* wurtzite GaN (space group P63mc), Mo on Ga's site, charge +1, spin 1, about C3v symmetry, nucleus: Mo with 4 N at 1.97 to 2.02 Å, part of the defect and with the most spin: HSE06 (remark: not checked against measurements) ⁹⁵Mo quadrupolar coupling constant CQ -0.49 MHz, asymmetry of the EFG tensor 0.00